First-principles data

initially bare Mo(211), after adsorbing 16.5 S per nm², reaction H2S(g) → S(surface) + H2(g), 0.97 nm² cell; rev-vdW-DF2//r2SCAN+rVV10 (remark: r2SCAN+rVV10 missed its lab check; a rebuilt layer, which a real surface needn't reach; r2SCAN+rVV10's magnetism here may be an artefact); avg. reaction energy, zero to current coverage: -1.71 eV
amorphous ternary oxide containing indium and zinc in a mole ratio of 1 to 5, Zn atom (bonded to 4 O; 2.82 Å from the defect) at an O vacancy with one H 2.3 Å away (charge -1; as H on metal; the missing O was bonded to 1 In and 4 Zn; the metals nearest to the vacant site are Zn at 1.5 Å, Zn at 1.7 Å, Zn at 2.0 Å, Zn at 2.4 Å and In at 2.4 Å); HSE06 on r2SCAN geometries (remark: such values missed their lab check; a learned potential made the glass; it may ionize in a larger cell; metals trap two of the electrons, and in HSE06 such forms are almost never as stable as charge +1); QCC C_Q for Zn-67: -9.6 MHz
the reaction HCl* → Cl* + H* on Rh(100); r2SCAN+rVV10//rev-vdW-DF2 (remark: the same calculation in rev-vdW-DF2 missed its lab check; no saddle, as the path falls straight to the products; a reactant or product has no intact minimum); Ea,app along the proposed path (gas-phase reactant as reference): -0.37 eV
inward diffusion of S at the Si-terminated tetragonal WSi2(112) surface, 1.2 S atoms/nm², from its most stable site up to 2.15 Å deep to that 2.15 to 4.3 Å deep; RPBE on rescaled rev-vdW-DF2 geometries (remark: not checked against measurements; metastable, as a structure with a displaced host atom lies over 1 eV lower; a lower route may have been missed; the saddle leads to a state with a displaced host atom; not the effective barrier, as the route passes a lower minimum that would trap the atom); energy of the saddle point relative to the starting site, without zero-point energy: 2.11 eV
amorphous InGaZnO4 (cooled at 3 K/ps), O atom (bonded to 1 In, 1 Ga and 2 Zn; 2.80 Å from the defect) at an O vacancy with one H 2.2 Å away (charge -1; as H on metal; the missing O was bonded to 1 In, 1 Ga and 2 Zn; the metals nearest to the vacant site are Ga at 1.7 Å, Zn at 1.8 Å, Zn at 2.3 Å, In at 2.4 Å and Zn at 2.9 Å); HSE06 on r2SCAN geometries (remark: such values missed their lab check; a learned potential made the glass; metals trap two of the electrons, and in HSE06 such forms are almost never as stable as charge +1); C_Q(¹⁷O): 2.28 MHz
iridium(IV) oxide [P42/mnm, tetragonal], Ar_i defect, at 1 bar Ar, assuming no compound formation; DFT-r2SCAN (remark: not checked against measurements); log₁₀ solubility of Ar (Ar/host atomic ratio) at 100 °C: -132.2; log₁₀ solubility of Ar (Ar/host atomic ratio) at 400 °C: -76.6; log₁₀ solubility of Ar (Ar/host atomic ratio) at 800 °C: -50.8
loss of H⁺ from [Ce(C6H6O7)(H2O)6]⁺ to give [Ce(C6H5O7)(H2O)6] in water, ligand, in any protonation state: citrate; PBE0-D3(BJ)/SMD//B3LYP-D4 with no outer waters and a literature proton hydration energy (remark: the same calculation in ωB97M-V/SMD missed its lab check; the method's mean absolute error on like measurements is 4.1 log units); ionisation constant pKa at 25 °C: 5.1
amorphous indium gallium zinc oxide with an atomic ratio of In:Ga:Zn = 2:1:3, In atom (bonded to 7 O; to 6 O without the defect; 3.88 Å from the defect) at an O vacancy (charge +2; the missing O was bonded to 3 In and 1 Zn; nearest metals In at 2.1 Å, In at 2.4 Å, In at 2.7 Å, Zn at 2.8 Å and Zn at 3.4 Å); HSE06 on r2SCAN geometries (remark: such values missed their lab check, which had only other elements; a learned potential made the glass; includes a lasting rearrangement of the glass); QCC C_Q for In-115: -190 MHz
amorphous ternary oxide containing gallium and zinc in a mole ratio of 1 to 1, Zn atom (bonded to 4 O; to 5 O without the defect; 2.75 Å from the defect) at an O vacancy (charge +2; the missing O was bonded to 1 Ga and 3 Zn; nearest metals Ga at 2.1 Å, Zn at 2.7 Å, Zn at 2.8 Å, Zn at 2.9 Å and Ga at 3.2 Å); LAK on r2SCAN geometries (remark: such values missed their lab check; a learned potential made the glass; includes a lasting rearrangement of the glass); QCC C_Q for Zn-67: 15.6 MHz
HfSiO4 [I41/amd], N on O's site, net spin 1 μB at charge +2 and 0 μB at charge +1, in a metastable form at charge +2; DD-r2SCAN (remark: one charge is never the lowest (negative U); the same atoms are lower as another defect; the spin is unsure; from an extrapolated curve; such barriers missed their lab check, and real ones can be far lower); classical hole-capture energy barrier from the crossing of the configuration-coordinate curves, initial charge +1: 0.01 eV
N vacancy near the amorphous Al2O3/amorphous Si3N4 interface, d = 1.2 Å from interface 2 into a-Si3N4, local coordination 3 × Si; DFT-HSE06 (remark: one site in one model; a metastable level; the defect moves or rebonds away from this site; this method missed its lab check; includes rebonding); energy of the vertical 0 → +1 charge transition level measured from the valence band edge of amorphous Si3N4: 0.87 eV; Franck-Condon shift in the final state of the 0 → +1 charge transition: 1.59 eV; total mass-weighted displacement, +1/0: 2.7 amu^½ Å
amorphous HfO2 capacitor with Ti3AlC(001) electrodes, Ti atom (bonded to 1 N at 2.01 Å, 1 O at 2.01 Å, 1 C at 2.08 Å and 2 Al at 2.89 to 3.11 Å; bonded to the added N; in the electrode's outer plane) at interstitial N (0.3 Å outside the electrode's outer plane) in a stack; PBEsol ΔSCF on r2SCAN geometries (remark: atoms' shifts narrowly missed their lab check; one small model of the interface; the stack's own moments are left out); Ti 2p binding energy shift with respect to the same atom without the defect: 0.22 eV; Ti 2p chemical shift due to initial-state effects, relative to the same atom in the defect-free system: 0.10 eV; final-state component of the Ti 2p CLS vs. the same atom in the defect-free cell: 0.12 eV